{"compound": "SrN2 (strontium diazenide)", "space_group": "I4/mmm, no. 139", "method": "hybrid DFT (HSE06)", "smallest principal electron effective mass [mₑ]": 0.20, "electron effective mass along the heaviest direction [mₑ]": 1.0, "n-type DOS effective mass [mₑ]": 0.97, "N_c at room temperature [per cm³]": 2.4e+19, "hole eff. mass [mₑ]": 1.1, "minimum hole effective mass over all directions [mₑ]": 1.0}
{"compound": "VMoSb4", "space_group": "Cm, no. 8", "method": "DFT (r2SCAN)", "bare plasma frequency ω_pl [eV]": 1.71, "root mean square (RMS) electron velocity on the Fermi surface [×10⁵ m/s]": 3.41, "ρ_0λ product [×10⁻¹⁶ Ω m²]": 64.2, "smallest principal plasma frequency [eV]": 1.14, "largest principal plasma frequency [eV]": 2.14, "electrical resistivity times electron mean free path (ρ·λ) for transport along the best axis [×10⁻¹⁶ Ω m²]": 44.5}
{"compound": "Sc2HfAu3", "space_group": "Cmmm, no. 65", "method": "DFT (r2SCAN)", "DOS at the Fermi level [per eV per atom]": 0.78}
{"compound": "SrCaCdO2Cl2", "space_group": "Cm, no. 8", "method": "DFT (r2SCAN)", "distance to the convex hull [meV per atom]": 77, "cohesive energy E_c [eV atom⁻¹]": 4.32, "theoretical density [g/cm3]": 3.91}
{"compound": "TiGeSb", "space_group": "P4/nmm", "method": "DFT (r2SCAN)", "Ge quadrupolar coupling magnitude [MHz]": 63.4, "highest Ge NQR frequency [MHz]": 10.6, "electric field gradient (EFG) V_zz at antimony nuclei [×10²¹ V/m²]": 7.41, "(V_xx − V_yy)/V_zz at the Sb site": 0.00, "Sb quadrupolar coupling magnitude [MHz]": 97.3, "highest Sb NQR frequency [MHz]": 29.2}
{"compound": "Ca2Al(OH)6I·2H2O", "space_group": "P1", "method": "r²SCAN+rVV10", "calculated minimum vertical band gap in the presence of SOC [eV]": 4.59}
{"compound": "La2Co4InGe3", "space_group": "P-4m2", "method": "DFT (r2SCAN)", "DOS at the Fermi level [per eV per atom]": 0.55}
{"compound": "La2AgIn7", "space_group": "P4mm", "method": "DFT (r2SCAN)", "5d-projected local density of states at the Fermi level per eV per lanthanum atom": 0.46, "4f-projected local density of states at the Fermi level per eV per lanthanum atom": 0.13, "4d-projected local density of states at the Fermi level per eV per silver atom": 0.042, "5s-projected local density of states at the Fermi level per eV per indium atom": 0.055, "5p-projected local density of states at the Fermi level per eV per indium atom": 0.15}
{"compound": "PdSbO4", "space_group": "P2/c, no. 13", "method": "r²SCAN shifted to the HSE06 gap", "long-wavelength refractive index": 2.97, "ε_∞": 8.83, "real part of the complex refractive index at 589 nm": 3.98, "long-wavelength refractive-index anisotropy": 0.308, "birefringence (λ = 589 nm)": 1.610, "optical absorption edge at 1 μm⁻¹ (direct transitions only) [eV]": 1.47}
{"compound": "YMg2Pt4Al", "space_group": "R-3m, no. 166", "method": "DFT (r2SCAN)", "electric field gradient (EFG) V_zz at aluminum nuclei [×10²¹ V/m²]": -1.65, "(V_xx − V_yy)/V_zz at the Al site": 0.00, "Al quadrupolar coupling magnitude [MHz]": 5.84, "highest Al NQR frequency [MHz]": 1.75}
{"compound": "Y2Pt4In3Si", "space_group": "P-4m2", "method": "DFT (r2SCAN)", "average QTAIM charge of Y [e]": 1.81, "average QTAIM charge of Pt [e]": -1.31, "average QTAIM charge of In [e]": 0.46, "average QTAIM charge of Si [e]": 0.24}
{"compound": "Tl3Ce3US8", "space_group": "R-3m, no. 166", "method": "hybrid DFT (HSE06)", "calculated minimum direct energy gap [eV]": 2.61}
{"compound": "Na2CaNpO4", "space_group": "P2/m, no. 10", "method": "DFT (r2SCAN)", "effective density of states for holes at room temperature [per cm³]": 4.7e+20, "energy offset ΔE to the next same-spin valence band [eV]": 0.07, "energy separation between the spin-up and spin-down valence-band maxima [eV]": 2.33}
{"compound": "SrZnV(PO4)2", "space_group": "P-1", "method": "r²SCAN+U", "n-type DOS effective mass [mₑ]": 0.53, "N_c at room temperature [per cm³]": 9.6e+18, "gap to the next-higher conduction band in the same spin channel [eV]": 1.38, "m*_DOS,h [mₑ]": 22, "effective density of states for holes at room temperature [per cm³]": 2.5e+21, "energy offset ΔE to the next same-spin valence band [eV]": 0.09}
{"compound": "NbPd2Au", "space_group": "Pmmn, no. 59", "method": "DFT (r2SCAN)", "Re(ε) at 633 nm": 7.2, "ε″(633 nm)": 30}
{"compound": "Mn2Rh4GaGe", "space_group": "R-3m, no. 166", "method": "DFT (r2SCAN)", "Ga quadrupolar coupling magnitude [MHz]": 0.476, "highest Ga NQR frequency [MHz]": 0.238, "electric field gradient (EFG) V_zz at germanium nuclei [×10²¹ V/m²]": -0.58, "(V_xx − V_yy)/V_zz at the Ge site": 0.00, "Ge quadrupolar coupling magnitude [MHz]": 2.74, "highest Ge NQR frequency [MHz]": 0.457}
{"compound": "RhSbS4", "space_group": "C2/m", "method": "r²SCAN+rVV10", "ratio of bulk modulus to shear modulus": 1.50, "longitudinal acoustic velocity [km s⁻¹]": 4.21, "shear sound velocity [km s⁻¹]": 2.50, "average sound velocity [km s⁻¹]": 2.77, "Debye characteristic temperature [K]": 300, "κ_min [W/m·K]": 0.68}
{"compound": "Tl3MgIn3Br8", "space_group": "R-3m, no. 166", "method": "r²SCAN+rVV10", "energy offset between the first and second valence bands [eV]": 0.00}
{"compound": "TiNb5Ru10B4", "space_group": "P4/m, no. 83", "method": "DFT (r2SCAN)", "DOS at the Fermi level [per eV per atom]": 0.24}
{"compound": "CaP7", "space_group": "P21/c, no. 14", "method": "hybrid DFT (HSE06)", "calculated bandgap energy [eV]": 1.62}
{"compound": "C34H35N3O2", "space_group": "P1, no. 1", "method": "r²SCAN+rVV10", "electron occupation of the 2p subshell per nitrogen atom": 3.5, "occupied N 2p band center relative to the valence band maximum [eV]": -4.69}
{"compound": "15R-SiC", "space_group": "R3m", "method": "r²SCAN shifted to the HSE06 gap", "optical absorption edge at 1 μm⁻¹ (direct transitions only) [eV]": 4.76, "calculated optical absorption onset relative to E_g [eV]": 1.91, "optical absorption edge at 10 μm⁻¹ (direct transitions only) [eV]": 5.27, "α at 589 nm (direct transitions only) [per μm]": 0.00, "maximum theoretical PV efficiency for a 0.5-micrometer-thick absorber (direct absorption only) [%]": 0.0}
{"compound": "Hf4Mn2In5", "space_group": "P2/m, no. 10", "method": "DFT (r2SCAN)", "shear modulus [GPa]": 55.3, "Young's modulus [GPa]": 138, "Poisson ratio": 0.25, "theoretical density [g/cm3]": 10.2, "bulk modulus B [GPa]": 91.0, "universal anisotropy factor A_U": 0.49}
{"compound": "Zr2Co2In", "space_group": "P4/mbm, no. 127", "method": "DFT (r2SCAN)", "average QTAIM charge of Zr [e]": 1.41, "average QTAIM charge of Co [e]": -1.12, "average QTAIM charge of In [e]": -0.57}
{"compound": "SrNi(PO4)2", "space_group": "C2/m, no. 12", "method": "r²SCAN+U", "average Bader volume per Sr atom [Å3]": 17.3, "average Bader volume per Ni atom [Å3]": 6.5, "average Bader volume per P atom [Å3]": 2.9, "average Bader volume per O atom [Å3]": 14.1}
{"compound": "KSO2Cl", "space_group": "P21, no. 4", "method": "DFT (r2SCAN)", "average Bader volume per K atom [Å3]": 21.5, "average Bader volume per S atom [Å3]": 14.1, "average Bader volume per Cl atom [Å3]": 35.8, "average Bader volume per O atom [Å3]": 19.5}
{"compound": "CsSiTe3", "space_group": "Cc, no. 9", "method": "r²SCAN+rVV10 shifted to the HSE06 gap", "refractive index at 589 nm in a direction 3° from the a axis": 2.84, "refractive index for 589 nm light polarised parallel to the b-axis": 3.29, "principal refractive index at 589 nm (axis nearly normal to the ab plane)": 4.09}
{"compound": "Tl2Ti2O7", "space_group": "C2/m, no. 12", "method": "DFT (r2SCAN)", "n-type DOS effective mass [mₑ]": 0.91, "N_c at room temperature [per cm³]": 2.2e+19, "gap to the next-higher conduction band [eV]": 0.98, "hole eff. mass [mₑ]": 1.8, "m*_DOS,h [mₑ]": 3.2, "effective density of states for holes at room temperature [per cm³]": 1.4e+20}
{"compound": "Sc5HfC4", "space_group": "C2/m, no. 12", "method": "DFT (r2SCAN)", "Fermi-level density of states g(E_F) in the presence of SOC [per eV per atom]": 0.19, "SOC-corrected cohesive energy [eV atom⁻¹]": 6.33}
{"compound": "CrMnRuGe", "space_group": "F-43m, no. 216", "method": "DFT (r2SCAN)", "shear modulus [GPa]": 73.8, "Young's modulus [GPa]": 192, "Poisson ratio": 0.30, "theoretical density [g/cm3]": 8.63, "bulk modulus B [GPa]": 164, "universal anisotropy factor A_U": 2.1}
{"compound": "Zr2Pd2AlSb", "space_group": "I-42d", "method": "DFT (r2SCAN)", "volume per atom [A^3/atom]": 20.6}
{"compound": "Y(CN2)F", "space_group": "Cmcm, no. 63", "method": "r²SCAN shifted to the HSE06 gap", "optical absorption edge at 1 μm⁻¹ (direct transitions only) [eV]": 4.97, "calculated optical absorption onset relative to E_g [eV]": 0.89, "optical absorption edge at 10 μm⁻¹ (direct transitions only) [eV]": 5.50, "α at 589 nm (direct transitions only) [per μm]": 0.00, "maximum theoretical PV efficiency for a 0.5-micrometer-thick absorber (direct absorption only) [%]": 0.0}